Calculated properties

formula, space group, method, result
Y2IrSn2, C2/m, r²SCAN, unscreened plasma energy of free electrons 2.84 eV; least unscreened plasma energy over polarisations 2.27 eV; lowest plasmon 14.69 eV; sunlight absorbed by an opaque piece 51 %; daylight through a 10 nm film 29 %; width of hyperbolic range 0.00 eV
Y4CAsSe2, P2/m, r²SCAN, unscreened plasma energy of free electrons 3.53 eV; least unscreened plasma energy over polarisations 3.25 eV; lowest plasmon 1.19 eV; width of clear window above plasmon 0.12 eV; sunlight absorbed by an opaque piece 66 %; daylight through a 10 nm film 48 %
Mg2Rh12P7, P-6, r²SCAN, unscreened plasma energy of free electrons 2.12 eV; least unscreened plasma energy over polarisations 1.62 eV; lowest plasmon 21.13 eV; sunlight absorbed by an opaque piece 47 %; daylight through a 10 nm film 22 %; width of hyperbolic range 0.00 eV
Mg2Ag3Au4, C2/m, r²SCAN, unscreened plasma energy of free electrons 7.20 eV; least unscreened plasma energy over polarisations 6.91 eV; plasmonic quality −ε1/ε2 at 633 nm 2.8; sunlight absorbed by an opaque piece 17 %; daylight through a 10 nm film 42 %; width of hyperbolic range 0.00 eV
Zr6NiP2, P-62m, r²SCAN, unscreened plasma energy of free electrons 3.15 eV; least unscreened plasma energy over polarisations 2.25 eV; lowest plasmon 17.95 eV; sunlight absorbed by an opaque piece 42 %; daylight through a 10 nm film 22 %; width of hyperbolic range 0.00 eV
CrFe2Ir, I4/mmm, r²SCAN, unscreened plasma energy of free electrons 5.05 eV; least unscreened plasma energy over polarisations 4.96 eV; lowest plasmon 20.80 eV; sunlight absorbed by an opaque piece 40 %; daylight through a 10 nm film 15 %; width of hyperbolic range 0.00 eV
Ca3Cu6Zn2, Im-3m, r²SCAN, unscreened plasma energy of free electrons 4.34 eV; lowest plasmon 11.61 eV; plasmonic quality −ε1/ε2 at 633 nm 1.1; sunlight absorbed by an opaque piece 29 %; daylight through a 10 nm film 42 %; mean interband ε2 from 800 to 2500 nm 34
BiGaSe, P3m1, r²SCAN+rVV10, unscreened plasma energy of free electrons 5.09 eV; least unscreened plasma energy over polarisations 0.25 eV; lowest plasmon 1.78 eV; interband onset 1.63 eV; width of clear window above plasmon 0.00 eV; sunlight absorbed by an opaque piece 50 %
Ag2Au3Al2, C2/m, r²SCAN, unscreened plasma energy of free electrons 6.68 eV; least unscreened plasma energy over polarisations 6.06 eV; plasmonic quality −ε1/ε2 at 633 nm 0.36; sunlight absorbed by an opaque piece 28 %; daylight through a 10 nm film 21 %; width of hyperbolic range 0.00 eV
ordered W0.5Mo0.5B, Pmc2_1, r²SCAN, unscreened plasma energy of free electrons 6.16 eV; least unscreened plasma energy over polarisations 4.97 eV; plasmonic quality −ε1/ε2 at 633 nm 0.34; sunlight absorbed by an opaque piece 33 %; daylight through a 10 nm film 21 %; width of hyperbolic range 0.00 eV
PrGa6, P4/nbm, r²SCAN, unscreened plasma energy of free electrons 4.10 eV; least unscreened plasma energy over polarisations 2.49 eV; lowest plasmon 13.92 eV; sunlight absorbed by an opaque piece 37 %; daylight through a 10 nm film 12 %; width of hyperbolic range 0.00 eV
Ca2MgNi2, C2/c, r²SCAN, unscreened plasma energy of free electrons 3.17 eV; least unscreened plasma energy over polarisations 2.72 eV; lowest plasmon 6.97 eV; plasmonic quality −ε1/ε2 at 633 nm 0.46; sunlight absorbed by an opaque piece 38 %; daylight through a 10 nm film 31 %
Mg4Pd3As, R-3m, r²SCAN, unscreened plasma energy of free electrons 5.53 eV; lowest plasmon 13.60 eV; plasmonic quality −ε1/ε2 at 633 nm 0.53; sunlight absorbed by an opaque piece 33 %; daylight through a 10 nm film 26 %; width of hyperbolic range 0.00 eV
LaIrPtGa2, P4/nmm, r²SCAN, unscreened plasma energy of free electrons 4.02 eV; least unscreened plasma energy over polarisations 3.12 eV; lowest plasmon 13.69 eV; sunlight absorbed by an opaque piece 42 %; daylight through a 10 nm film 26 %; width of hyperbolic range 0.00 eV
NbRh, P4/mmm, r²SCAN, unscreened plasma energy of free electrons 7.70 eV; lowest plasmon 9.88 eV; sunlight absorbed by an opaque piece 33 %; daylight through a 10 nm film 12 %; width of hyperbolic range 0.00 eV; mean interband ε2 from 800 to 2500 nm 24
BaMgAu4Ga2, R-3m, r²SCAN, unscreened plasma energy of free electrons 5.54 eV; least unscreened plasma energy over polarisations 2.61 eV; lowest plasmon 10.20 eV; plasmonic quality −ε1/ε2 at 633 nm 0.42; sunlight absorbed by an opaque piece 30 %; daylight through a 10 nm film 25 %
Ta2AlC, R3m, r²SCAN, unscreened plasma energy of free electrons 5.05 eV; least unscreened plasma energy over polarisations 2.39 eV; lowest plasmon 21.04 eV; sunlight absorbed by an opaque piece 47 %; daylight through a 10 nm film 25 %; width of hyperbolic range 0.00 eV
BaLaCu2Sb2, P-3m1, r²SCAN+rVV10, unscreened plasma energy of free electrons 2.15 eV; least unscreened plasma energy over polarisations 0.47 eV; lowest plasmon 11.98 eV; sunlight absorbed by an opaque piece 58 %; daylight through a 10 nm film 31 %; width of hyperbolic range 0.05 eV
LaIrPtGe2, P4/nmm, r²SCAN, unscreened plasma energy of free electrons 3.93 eV; least unscreened plasma energy over polarisations 1.89 eV; lowest plasmon 13.92 eV; sunlight absorbed by an opaque piece 47 %; daylight through a 10 nm film 29 %; width of hyperbolic range 0.00 eV
Ca2RhAg, P4/mmm, r²SCAN, unscreened plasma energy of free electrons 4.18 eV; lowest plasmon 10.04 eV; plasmonic quality −ε1/ε2 at 633 nm 0.85; sunlight absorbed by an opaque piece 32 %; daylight through a 10 nm film 40 %; width of hyperbolic range 0.00 eV
Ba2Pt3Zn6, P-62m, r²SCAN, unscreened plasma energy of free electrons 4.55 eV; least unscreened plasma energy over polarisations 4.46 eV; lowest plasmon 10.84 eV; plasmonic quality −ε1/ε2 at 633 nm 0.59; sunlight absorbed by an opaque piece 37 %; daylight through a 10 nm film 30 %
YFe4Al, F-43m, r²SCAN, unscreened plasma energy of free electrons 3.39 eV; lowest plasmon 15.30 eV; plasmonic quality −ε1/ε2 at 633 nm 0.04; sunlight absorbed by an opaque piece 39 %; daylight through a 10 nm film 25 %; mean interband ε2 from 800 to 2500 nm 53
SrRh2InGe, P4/nmm, r²SCAN, unscreened plasma energy of free electrons 4.09 eV; lowest plasmon 12.96 eV; plasmonic quality −ε1/ε2 at 633 nm 0.40; sunlight absorbed by an opaque piece 40 %; daylight through a 10 nm film 32 %; width of hyperbolic range 0.00 eV
La2HfIr4Ge3, P-4m2, r²SCAN, unscreened plasma energy of free electrons 3.07 eV; least unscreened plasma energy over polarisations 2.38 eV; lowest plasmon 15.34 eV; sunlight absorbed by an opaque piece 52 %; daylight through a 10 nm film 31 %; width of hyperbolic range 0.00 eV
Ca7Sn3O2, Cmmm, r²SCAN, unscreened plasma energy of free electrons 1.90 eV; least unscreened plasma energy over polarisations 1.26 eV; lowest plasmon 8.64 eV; sunlight absorbed by an opaque piece 62 %; daylight through a 10 nm film 38 %; width of hyperbolic range 0.00 eV
AlTi3N4, Pm-3m, r²SCAN, unscreened plasma energy of free electrons 6.71 eV; lowest plasmon 13.04 eV; plasmonic quality −ε1/ε2 at 633 nm 2.5; sunlight absorbed by an opaque piece 32 %; daylight through a 10 nm film 77 %; mean interband ε2 from 800 to 2500 nm 6.8
L12 Pt3Ag, -, r²SCAN, unscreened plasma energy of free electrons 6.56 eV; plasmonic quality −ε1/ε2 at 633 nm 1.0; sunlight absorbed by an opaque piece 23 %; daylight through a 10 nm film 21 %; mean interband ε2 from 800 to 2500 nm 58
LaScPt2Zn2, P-3m1, r²SCAN, unscreened plasma energy of free electrons 4.36 eV; least unscreened plasma energy over polarisations 3.97 eV; lowest plasmon 12.05 eV; plasmonic quality −ε1/ε2 at 633 nm 0.49; sunlight absorbed by an opaque piece 39 %; daylight through a 10 nm film 40 %
CaNi2P2, P4/nmm, r²SCAN, unscreened plasma energy of free electrons 4.22 eV; least unscreened plasma energy over polarisations 3.22 eV; lowest plasmon 18.21 eV; plasmonic quality −ε1/ε2 at 633 nm 0.43; sunlight absorbed by an opaque piece 42 %; daylight through a 10 nm film 44 %
NiSbP, P2_1/c, r²SCAN, unscreened plasma energy of free electrons 3.40 eV; least unscreened plasma energy over polarisations 3.07 eV; lowest plasmon 19.01 eV; sunlight absorbed by an opaque piece 43 %; daylight through a 10 nm film 13 %; width of hyperbolic range 0.00 eV
BaCuSe2, P4/nmm, r²SCAN+rVV10, unscreened plasma energy of free electrons 3.48 eV; least unscreened plasma energy over polarisations 1.22 eV; sunlight absorbed by an opaque piece 66 %; daylight through a 10 nm film 85 %; mean interband ε2 from 800 to 2500 nm 4.0
La4Pt5Au2, P2/m, r²SCAN, unscreened plasma energy of free electrons 3.41 eV; least unscreened plasma energy over polarisations 3.26 eV; lowest plasmon 11.38 eV; sunlight absorbed by an opaque piece 49 %; daylight through a 10 nm film 39 %; width of hyperbolic range 0.00 eV